Calculated properties

Q: What does MACE-MPA-0+D3(BJ) (machine-learned potential) give for a neutral Ga antisite on the Al site (site 2 of 3) in Mg₂GaAl₃O₈ [#1] (28-atom supercell, referenced to the pure elements)?
A: The energy of formation is 3.23 eV.

Task: estimate the PET-MAD-S 1.6 (machine-learned potential) result for a neutral Ti vacancy defect (next to 6 N) in Ti₆CN₅ [#2] (24-atom supercell, referenced to the pure elements).
Answer: energy of formation 4.00 eV

Task: estimate the DFT-PBEsol result for a neutral Ti vacancy (14-fold site) in ZrTi3Si8 [C222] (36-atom cell, from the pure elements).
Answer: energy of formation 4.26 eV

Task: estimate the RPBE result for a neutral Si antisite on the W site in C11b WSi₂ (in-plane strain: -3.6% biaxial, plane: (001), cell size: 27 atoms, μ_W at the W-rich limit).
Answer: energy of formation 4.94 eV